Computed values

LaNiBi2 [P4/nmm] by MACE-MPA-0 (machine-learned potential) => volume 27 Å³ per atom
Co4N [Pm-3m], +2% uniaxial strain along [001] by PBEsol => density 8.306 g/cm³, mean distance to the nearest neighbour 1.986 Å, shortest distance from N to its first shell of neighbours 1.826 Å, longest distance from N to its first shell of neighbours 1.871 Å, mean transverse strain -0.464 %
LiPd2 [Fd-3m, #227] by PBEsol => Poisson's ratio (Hill average) 0.288, longitudinal speed of sound in a polycrystal 4.885 km/s, transverse speed of sound in a polycrystal 2.666 km/s, elastic Debye temperature 350.1 K
MgCd2Zn3Te6 [P3m1] by PBEsol+D3(BJ) => mean electron mass 0.08 electron masses